DFT results

Within PET-OMat-S (machine-learned potential), HgZn3S4 (P3m1) (biaxially strained by +1.5% in the (0001) plane, cell otherwise fixed) is found to have a strain energy of 4.126 meV/atom and an average of the two in-plane principal stresses (tension taken as positive) of 1.974 GPa. MgCdSSe (P3m1) (biaxially strained by +1.2% in the (10-10) plane) was studied in PBE, where its atomic volume equals 26.7 Å3/atom.